Simulation summary

Crystal & Symmetry & Method & Remark & net magnetic moment μ [μB per atom] \\
\hline
Fe₄RuSi₅ & P4/mmm, #123 & r2SCAN & - & 0.0 \\
radium oxide (RaO) & P6₃/mmc, #194 & r2SCAN & - & 0.0 \\
Y₃Ta₂Si₃ & P6₃/mcm, #193 & r2SCAN & the magnetic order is undecided & 0.0 \\
DyNi₂Sb₂ & P4/nmm, #129 & r2SCAN & 4f moments left out & 0.0 \\
Ba₄La₂NiO₈ & I4/mmm, #139 & r2SCAN & - & 0.0 \\
PbTi₂SnO₆ & R-3, #148 & r2SCAN+rVV10 & - & 0.0 \\
BaCa₂(CO₃)₂F₂ & Cmcm, #63 & r2SCAN & - & 0.0 \\
CaGdPd & P-62m & PBE & - & 2.5 \\
BaLa₂O₂F₄ & I4/mmm, #139 & r2SCAN+rVV10 & - & 0.0 \\
gold(I) chloride (AuCl) & I4₁/amd, #141 & r2SCAN+rVV10 & - & 0.0 \\
LuScCo₂Ni₂ & Imm2, #44 & r2SCAN & - & 0.4 \\
Na₈O₃(O₂) & Cmmm, #65 & r2SCAN & - & 0.0 \\
B-tantalum pentoxide & - & r2SCAN & - & 0.0 \\
TiCuH & P4/nmm, #129 & r2SCAN & - & 0.0 \\
S phase (MgCuAl₂) & - & r2SCAN & - & 0.0 \\
Ho₂Ni₂In & Cmmm, #65 & r2SCAN & 4f moments left out & 0.0 \\